BeZn3S4 in I-42m was studied in WC (remark: doubtful: it includes the strain energy of another functional's geometry), where its structural energy difference relative to the P-43m form equals -5.82 meV atom⁻¹.